Calculated properties

| compound | space group | case | method | remark | highest phonon wavenumber at q = 0 (without LO–TO splitting) [cm^-1] |
|---|---|---|---|---|---|
| GaAl3N3As | P3m1 | -2.4% biaxial strain in the (0001) plane | N12 | without LO-TO splitting | 730 |
| Zr2BTe | P6_3/mmc, no. 194 | - | PET-MAD-S 1.6 (machine-learned potential) | without LO-TO splitting | 520 |
| NiAgCu3 | Imm2 | +3% biaxial strain in the (001) plane | DFT-PBEsol | without LO-TO splitting | 236 |
| Al2BP3 | I-4m2, no. 119 | shear strain of +2.25% between the [001] and [110] directions | DFT-PBEsol | without LO-TO splitting | 641 |